{"formula": "MnCoB₂", "sg": "Pmn2₁", "case": "+1.6% uniaxial strain parallel to [100]", "xc": "DFT (PBE)", "DOS near EF (about ±0.2 eV) [states/eV per atom]": 0.498, "degree of spin polarisation around EF [%]": -49.91, "maximum spin magnetic moment on a single atom [μB]": 1.769, "strain energy [meV atom⁻¹]": 2.166, "σ (uniaxial, tension positive) [GPa]": 5.487}
{"formula": "low cristobalite (SiO₂)", "case": "-1.5% strain along [001], no Poisson relaxation", "xc": "DFT (PBE)", "strain energy [meV atom⁻¹]": 0.762, "σ (uniaxial, tension positive) [GPa]": -0.684}